Formula & Case & Theory & Remark & Shift of the vacuum level from the unmodified surface, relative to the potential deep in the slab [eV] \\
\hline
amorphous HfO₂ surface with an initial OH density of 6.7 nm⁻², after uptake of 6.7 HCl nm⁻² & in-plane supercell area: 1.20 nm2 & HSE06//r2SCAN+rVV10 & a rebuilt layer, which a real surface needn't reach; one patch of a glass that a learned potential made & 1.76 \\